Calculated properties

* amorphous InGaZnO4, O atom (bonded to 1 In, 1 Ga and 2 Zn; 2.71 Å from the defect) at an O vacancy holding one H (charge +1; as H on metal; the missing O was bonded to 2 In and 2 Zn; nearest metals In at 2.0 Å, Zn at 2.2 Å, Zn at 2.2 Å, In at 2.6 Å and Zn at 3.2 Å): r2SCAN (remark: such values missed their lab check; a learned potential made the glass) quadrupole coupling C_Q of ¹⁷O -2.55 MHz, field-gradient asymmetry η 0.64
* gaseous Co(SiCl3)(CO)3, name: tricarbonyl(trichlorosilyl)cobalt: ωB97M-V//ωB97X-D3(BJ) Co 4s share of the extra electron's orbital in the relaxed anion 4 %, share of the extra electron's orbital in the relaxed anion that lies outside the free atoms' occupied shells 5 %, root-mean-square radius of the extra electron's orbital in the relaxed anion 1.9 Å
* Te on S's site in free-standing monolayer 1T-PtS2: HSE06 (remark: such sites, shapes and spins missed their lab check) net spin moment (charge -1) 1 μB, distance from the Te atom to its nearest neighbour, Pt (charge -1) 2.62 Å, Bader charge of the Te atom (charge -1) 0.27 e
* Ir(111) surface with a 1/4 ML (2×2) oxygen overlayer in fcc hollow sites, C atom (in C3H5O; bonded to 3 H and C) of reacted EtCOOH (split into C3H5O (on Ir and O) and OH (on Ir)), coverage 0.98 per nm²: r²SCAN on r²SCAN+rVV10 geometries (remark: other products may be lower) Bader charge of C (ground state) 0.00 e
* amorphous MoO3 with 4.1 OH/nm² (model of the native oxide on Mo), reaction H2 → H* + H*, 1.46 nm² cell: HSE06-D3(BJ)//r²SCAN+rVV10 (remark: r2SCAN+rVV10 missed its lab check on barriers; one patch of a glass that a learned potential made) activation barrier (from the adsorbed state) 1.62 eV, transition-state energy (relative to the separated reactants) 1.46 eV
* amorphous Ga2O3, Ga atom (neighbours O at 1.86, 1.88 and 1.89 Å; nearest metal Ga at 2.92 Å; 1.85 Å from the defect) with the most spin in its sphere at an O vacancy (charge +1; the missing O was bonded to 3 Ga; nearest metals Ga at 1.8 Å, Ga at 1.8 Å, Ga at 1.9 Å, Ga at 3.4 Å and Ga at 3.5 Å): LAK on r²SCAN geometries (remark: not checked against measurements; a learned potential made the glass; the isotropic part lacks core polarization; this form is never the stable one in HSE06) isotropic ⁶⁹Ga hyperfine coupling 2598 MHz, principal ⁶⁹Ga hyperfine value (smallest in size) 2519 MHz, principal ⁶⁹Ga hyperfine value (middle in size) 2519 MHz, principal ⁶⁹Ga hyperfine value (largest in size) 2756 MHz
* gas-phase reaction CoCp(C2H4)2 + NH3 → Co(NH2)(C2H4)2 + CpH: ωB97M(2)//PBE0-D3(BJ) (remark: not checked against measurements; far from the other functionals) reaction enthalpy at 298 K 306.5 kJ/mol
* two-atom system of uncharged Sb and Au in free space, lowest electronic state found, relative to the separate atoms: scalar-relativistic PBE0 (remark: not checked against measurements) interaction energy (1.5 Å apart) 35.60 eV, interaction energy (1.6 Å apart) 21.92 eV, interaction energy (1.8 Å apart) 7.174 eV, interaction energy (2 Å apart) 0.988 eV, interaction energy (2.2 Å apart) -1.434 eV, interaction energy (2.4 Å apart) -2.189 eV
* Ni12P5 (I4/m): optB88-vdW//rev-vdW-DF2 (remark: not checked against measurements; has imaginary modes) harmonic free energy of formation at 200 °C (from solid Ni and black phosphorus) -0.442 eV/atom, harmonic free energy of formation at 300 °C (from solid Ni and black phosphorus) -0.445 eV/atom, harmonic free energy of formation at 400 °C (from solid Ni and black phosphorus) -0.448 eV/atom
* surface-bound cyclo-CH2CH2CH2CH2CH on Si-terminated, (210)-oriented HfSi (unit cell with b < c < a): r²SCAN+rVV10//rev-vdW-DF2 (remark: the same calculation in rev-vdW-DF2 missed its lab check) formation energy (against CH4(g) and H2(g)) 4.03 eV
* amorphous Si3N4 with 4.3 NH2 and 4.3 NH per nm², reaction MoF6 → MoF5* + F* at a full inhibitor layer of acetic acid (bound by AcOH + NH2* → C2H3O2* + NH3; 4.3 per nm²), 1.16 nm² cell, gas at 10 Pa: transition-state theory on HSE06-D3(BJ)//r²SCAN+rVV10 (remark: not checked against measurements; from a constrained structure, not a true saddle; its edge-sharing tetrahedra may be unusually reactive; its electronic state is in doubt; one patch of a glass that a learned potential made; the product can fall back, so it assumes a further step that takes 1 s; the slab has a lower form; with estimated vibrations) log10 of the net rate per site in s⁻¹, ignoring competing reactions (250 °C) -4.9, log10 of the net rate per site in s⁻¹, ignoring competing reactions (400 °C) -6.9, log10 of the net rate per site in s⁻¹, ignoring competing reactions (550 °C) -8.1
* Ir–ligand bond breaking in Ir(CH3C(O)CHC(CH2)O)(CO)2* to produce Ir(CO)2* + CH3C(O)CHC(CH2)O* on the Al/Ir-terminated IrAl(110) slab: harmonic transition-state theory on rev-vdW-DF2 (remark: this method missed its lab check on barriers) log10 of the forward rate constant in s⁻¹ (200 °C) 3.4, log10 of the forward rate constant in s⁻¹ (300 °C) 5.3, log10 of the forward rate constant in s⁻¹ (400 °C) 6.6, log10 of the backward rate constant in s⁻¹ (300 °C, per site at unit coverages) 1.1